With HSE06 ΔSCF on r2SCAN+rVV10 geometries, we obtain for an I atom (bonded to Al of the surface) of reacted HI (split into I (on Al) and H (on O)) on bare α-Al2O3 (0001) substrate (surface concentration Γ = 0.73 nm⁻²) (remark: not checked against measurements; other products may be lower) an I 3d5/2 binding energy shift relative to I bonded to H in gas-phase HI of -3.22 eV.
Calculations on Si on In's site in ZnInGaO4 (space group R3m) (ordered model, charge +1) with hybrid DFT (HSE06) (remark: its small supercell probably lowers the symmetry) yield a d_Si–O (2 nearest O) of 1.86 Å, a Si–O stretching force constant for the 2 nearest O neighbors of 1.4 eV/Å², a d(Si–O) for the 3rd–5th nearest O atoms of 1.87 Å, a spring constant for stretching between silicon and the 3rd to 5th closest oxygen atoms of 0.8 eV/Å², a distance between Si and its 6th closest O neighbour of 1.89 Å and a k_stretch(Si–O) for the 6th nearest O of -0.4 eV/Å².
With binary-encounter-Bethe (BEB) theory on Hartree-Fock orbitals with an ωB97M-V threshold, we obtain for gaseous SnF4 (name: tin tetrafluoride) (remark: not checked against measurements) a kiz (Maxwellian, Te = 2 eV) of 9.5e-18 m³/s, a kiz (Maxwellian, Te = 3 eV) of 2e-16 m³/s, a kiz (Maxwellian, Te = 5 eV) of 2.7e-15 m³/s and a kiz (Maxwellian, Te = 10 eV) of 2.4e-14 m³/s.
With r2SCAN+rVV10, we obtain for HfBr4 on Ru(0001) precovered with 0.25 ML O in hcp sites, (2×2) cell (undissociated, 0.99 molecules/nm²) (remark: not checked against measurements; partly dissociated, with a bond stretched by over 18%; a bond of the surface opens) an adsorption energy E_ads (negative = exothermic) of -3.42 eV.
With a mean-field microkinetic model on rev-vdW-DF2 (worse than guessing on published processes), we obtain for TiBr4/NH3 thermal ALD of TiN (TiBr4 dosed first) on N/Ti-terminated TiN(100) (doses: 10 Pa for 2 s then 100 Pa for 10 s, with 5 s purges) (remark: this model missed its lab check; the model lacks some of a nitride's states, so a lack of growth may be false; whether it grows is reversed if a metal atom can join or leave the film with one halogen; no growth of TiN; that may be false, as this functional puts deposition too far uphill) a net N deposition per ALD cycle at 400 °C of 0.00 atoms/nm² and a net Ti deposition per ALD cycle at 400 °C of 0.00 atoms/nm².
With DFT (r2SCAN), we obtain for Zr at the bcc Mo Σ3(110) twist grain boundary (replacing Mo at the most compressed boundary site, coverage of one solute atom per 0.84 nm²) (remark: this method missed its lab check) a segregation energy relative to a substitutional site in bulk Mo (negative = favorable segregation) of 0.15 eV.
Calculations on an ordered monolayer of the phosphonic acid C11H25O3P (R-PO(OH)2 → RPO3H* + ½ H2, R = undecyl) on clean W(110) single-crystal surface with rev-vdW-DF2 (remark: not checked against measurements; a small difference, which magnifies errors) yield a reaction energy per additional molecule as coverage goes from 3.54 to 4.04 nm⁻² (negative if favourable) of -3.9 eV and a reaction energy per additional molecule as coverage goes from 4.04 to 4.72 nm⁻² (negative if favourable) of -4.5 eV.
Calculations on a Ga atom (bonded to 4 O; 3.86 Å from the defect) at interstitial H (charge -1; as a hydroxyl; nearest metals Ga at 2.4 Å, Zn at 2.6 Å, Ga at 2.6 Å, Ga at 2.6 Å and In at 2.9 Å) in In-Ga-Zn oxide (amorphous, 2:1:1 metal atomic ratio) with LAK on r2SCAN geometries (remark: such values missed their lab check; a learned potential made the glass; the structure isn't a minimum in HSE06; metals trap two of the electrons, and in HSE06 such forms are almost never as stable as charge +1; includes a lasting rearrangement of the glass; the sign means little, as η is near 1) yield a nuclear quadrupole coupling constant C_Q of ⁷¹Ga of 20.5 MHz.
With rev-vdW-DF2//r2SCAN+rVV10, we obtain for the reaction Ga* + 3 HCOOH(g) → Ga vacancy holding 3 H + Ga(HCOO)3(g) at a top Ga atom (originally bonded to 3 O) on Ga2O3(010) (β phase, bare surface) (simulation cell with a 1.37 nm² cross-section parallel to the surface) (remark: r2SCAN+rVV10 missed its lab check on which materials etch; the surface is metastable, as it has a lower form) a net reaction energy per atom removed of -3.13 eV.
With r2SCAN+rVV10 on r2SCAN geometries, we obtain for cleavage through a sheet of interstitial H in the (10-10) plane of AlN (space group P63mc) (wurtzite structure, 6.47 H per nm² or 1 per primitive cell of the plane, neutral cell, cut between atomic planes 1.79 Å apart, with Al and N outermost on both sides) (remark: not checked against measurements) a change in unrelaxed cleavage energy per H atom with respect to the pristine crystal of -1.11 eV, a maximum traction under rigid separation (estimated at the r2SCAN peak-traction opening) of 38.9 GPa and a peak traction change Δσ_max/σ_max,0 relative to the pure crystal (estimated at the r²SCAN peak opening) of -14.2 %.
Calculations on an O atom (bonded to 4 In; 3.30 Å from the defect) at interstitial H (charge +1; as a hydroxyl; nearest metals In at 2.6 Å, In at 2.6 Å, In at 2.7 Å, In at 3.2 Å and In at 3.5 Å) in In-Ga-Zn oxide (amorphous, 4:1:1 metal atomic ratio) with LAK on r2SCAN geometries (remark: such values missed their lab check; a learned potential made the glass; the structure isn't a minimum in HSE06) yield a C_Q(¹⁷O) of -1.45 MHz.
Calculations on an O atom (neighbours In at 2.09 Å (which has 5 O), In at 2.13 Å (6 O), In at 2.27 Å (6 O), Zn at 2.30 Å (5 O)) in non-crystalline In-Zn oxide of metal composition In:Zn = 1:2 (pristine structure from quench run 2) with LAK ΔSCF on r2SCAN geometries (remark: not checked against measurements; a learned potential made the glass) yield an O 1s core-level shift (CLS) from the mean O binding energy in the pristine film of -0.02 eV.
Calculations on the (338)[1-10] symmetric tilt grain boundary in C11b MoSi2 with DFT (r2SCAN) (remark: not checked against measurements) yield a work of separation into two free surfaces of 3.02 J/m2.
Calculations on an isolated pair of neutral Se and Os atoms (lowest electronic state found, classical scattering by the repulsive part of the potential, by centre-of-mass energy) with scalar-relativistic PBE0 (remark: not checked against measurements) yield a momentum transfer cross-section σmt at a collision energy of 100 eV of 4.72 Å², a momentum transfer cross-section σmt at a collision energy of 300 eV of 3.11 Å², a momentum transfer cross-section σmt at a collision energy of 1000 eV of 1.76 Å² and a momentum transfer cross-section σmt at a collision energy of 3000 eV of 0.982 Å².
Calculations on vanadium substituting for Hf in m-hafnium oxide (total magnetization (μB): 0 for q = +1, 1 for q = 0) with DFT (r2SCAN) (remark: such values missed their lab check) yield a Franck–Condon relaxation energy in charge state +1 after a vertical transition from charge state 0 of 0.84 eV, a mean number of phonons emitted (Huang–Rhys factor) on relaxing in charge state +1 from the charge 0 geometry of 20, a ħω_eff, charge state q = +1, along the +1/0 configuration coordinate of 34 meV, a Franck–Condon relaxation energy in charge state 0 after a vertical transition from charge state +1 of 0.96 eV, a mean number of phonons emitted (Huang–Rhys factor) on relaxing in charge state 0 from the charge +1 geometry of 23 and a ħω_eff, charge state q = 0, along the +1/0 configuration coordinate of 35 meV.
With hybrid DFT (HSE06), we obtain for La on As's site in As2Se3 (space group C2/m) (on the 4i site with 3 Se neighbours at a mean 2.47 Å) (remark: this method missed its lab check) an only stable charge state q of 0.00 e.
Calculations on the band of the C-C stretch of CH3 bonded to C (mixed with the N-C stretch of CH3 bonded to N; rock of CH3 bonded to C; the lower in wavenumber of 2 such; one mode per cell) at the reacting site after the step O-H* + Hf(NEtMe)4 → O-Hf(NEtMe)3* + HNEtMe on Ge(100)-(2×1), with one OH and one H on each dimer, and every OH on the same side of the row (1.3 nm² cell) with r2SCAN+rVV10 (remark: the product may have lower forms) yield a band position (harmonic approximation) of 1002 cm^-1.
Calculations on an O atom (in O3Ru; bonded to Ru, and to 2 Si of the surface; one of 2 alike) of reacted RuO4 (split into O2Ru (on Si) and 2 × O (on Si)) on dimerized Si(100) (2×1) with a monolayer of H, one on each dimer atom (surface concentration Γ = 0.85 nm⁻²) with r2SCAN+rVV10 (remark: other products may be lower) yield a bonded O–Ru distance of 2.32 Å, a shortest adsorbate–surface O–Si distance of 1.69 Å, a maximum O–Si bond distance to the substrate of 1.72 Å and a height h above the top non-H atom of the adsorbate-free slab of -1.2 Å.
Calculations on a Si dangling bond back-bonded to three Si atoms near the HfO2/Si(001) interface (0.6 Å into the Si from interface 1, the upper (001) face of Si against HfO2, total charge +1, reaction: among the atoms of Si-H + H on an anion, a step that breaks Si-H and O-H and forms Si-H and O-H) with HSE06 + transition-state theory with a kT/h prefactor (remark: one path at one site in one model; a more direct path may be much lower; the end differs between HSE06 and r2SCAN; this method missed its lab check) yield a log10(k_rev/s⁻¹) with zero-point energy correction at 125 °C of -5.4 and a log10(k_rev/s⁻¹) with zero-point energy correction at 400 °C of 2.3.
Calculations on HCHO adsorbed on the (010) surface of NiSi with mixed Ni/Si termination (lattice parameters b < a < c) with optB88-vdW//rev-vdW-DF2 (remark: the same calculation in rev-vdW-DF2 missed its lab check) yield an E_ads (negative if bound) of -2.38 eV and a ΔEf (vs. CH4(g), H2O(g), H2(g)) of -0.12 eV.
With PBEsol on HSE06 geometries, we obtain for Mn substituting for Si in β-silicon nitride (charge -2, spin 5/2, about Cs symmetry, nucleus: Si with 4 N at 1.65 to 1.76 Å, 3.13 Å from the atom with the most spin, mean of 2 alike) (remark: the isotropic part lacks core polarization) an isotropic hyperfine constant a(²⁹Si) of -4.86 MHz and an anisotropic ²⁹Si hyperfine constant b (A∥ = a + 2b) of -0.46 MHz.
With B2GP-PLYP-D3(BJ)//ωB97X-D3(BJ), we obtain for the gas-phase dissociation GaMe2 → GaMe + CH3 (remark: not checked against measurements) a dissociation energy at 0 K of 1.38 eV.
Calculations on wurtzite AlN containing 16.7 at.% lutetium relative to total cations (+1% biaxially strained (0001) film, disorder represented by a single Al40Lu8N48 SQS, concerted polarization flip through the flat-layered hexagonal structure) with DFT (r2SCAN) (remark: not checked against measurements) yield an energy barrier for polarization reversal of 319.7 meV per formula unit, an E_reversed − E_initial (dopants fixed in place) of 2.3 meV per formula unit and a Ps = ΔP/2 along the c axis of 116.5 μC/cm².
With CCSD(T)//ωB97X-D3(BJ), we obtain for the gas-phase dissociative ionization e⁻ + CF3COOH → CF2C(O)OH⁺ + F + 2 e⁻ (parent molecule: trifluoroacetic acid) a thermochemical threshold at 0 K of 13.97 eV.
With DFT (PBEsol), we obtain for hexagonal CaPt5 (space group P6/mmm) (remark: not checked against measurements) a total Fermi surface area, summed over both spins of 26.6 Å⁻², a vF (Fermi-surface average) of 6.03 ×10⁵ m/s and a g(EF), electronic density of states per atom at the Fermi level of 0.531 states/(eV atom).
With ωB97M-V//ωB97X-D3(BJ), we obtain for the breakup of the free negative ion ScCl2Br⁻ into ScCl2 and Br⁻ fragments (remark: not checked against measurements; unsure, as CCSD(T) disagrees) an energy of dissociation at 0 K of 3.11 eV.
With PBE0-D3(BJ)//ωB97X-D3(BJ), we obtain for gaseous Ta(NEtMe) (name: (ethylmethylamido)tantalum) (remark: the singlet is spin-contaminated, so the true gap is probably about twice this) a triplet-to-singlet electronic energy change of 0.31 eV.
With r2SCAN-D4//ωB97X-D3(BJ), we obtain for the gas-phase reaction MoO2Br2 + C6H5OH → MoO2(OC6H5)Br + HBr (second reactant: a molecular model of a phenolic hydroxyl; surface modeled: an oxidised carbon mask, or a resist) (remark: not checked against measurements) an enthalpy of activation at 298 K (singlet pathway, from separated reactants) of 37.2 kJ mol⁻¹.
Calculations on the reaction Br* + H* → HBr(g) (recombinative desorption) at two neighbouring atoms of a step's edge (Si-Br and Si-H) on otherwise H-passivated 4H-SiC(000-1) surface with bilayer-high steps (cell cross-section 2.62 nm² parallel to the surface) with RPBE//r2SCAN+rVV10 (remark: r2SCAN+rVV10 missed its lab check on barriers; a spin crossing wasn't calculated; a structure isn't fully relaxed; its electronic state is in doubt; the saddle may be that of another motion) yield a max(Ej − Ei) over all states i and later states j of the reaction path, including the desorbed state of 3.45 eV.
With DD-PBE0, we obtain for a-InGaZnO (In:Ga:Zn = 1:3:2) with one O atom replaced by Cl (O site coordinated by one Ga (1.85 Å), two In (2.06, 2.12 Å) and one Zn (2.47 Å) in the pristine host) (remark: a learned potential made the glass; not checked against measurements; one site in one model) an O vacancy filling energy relative to ½Cl2 (q = 0 empty, q = +1 filled, EF at the CBM, negative if exothermic) of -0.27 eV and an O vacancy filling energy relative to ½Cl2 (q = +2 empty, q = +1 filled, EF at the CBM, negative if exothermic) of -2.44 eV.
Calculations on the reaction in water with reactants Si(CH3)(NH2)2(NHSiH3) and H3PO4 and products Si(CH3)(NH2)2(OP(O)(OH)2) and SiH3(NH2) (undissociated solutes at 1 mol L⁻¹ in pure water, no explicit solvent molecules) with DLPNO-CCSD(T)/CBS//B3LYP-D4 plus ωB97M-V/SMD solvation (remark: checked against only a few measurements) yield a ΔG_rxn at 25 °C of -74.8 kJ mol⁻¹.
With r2SCAN+rVV10, we obtain for Ge substituting for Mo in 3R-molybdenum disulfide (space group R3m) a Bader charge on Ge for defect charge state q = 0 of 1.25 e, a Bader charge on Ge for defect charge state q = -1 of 1.26 e and a Bader charge on Ge for defect charge state q = -2 of 1.27 e.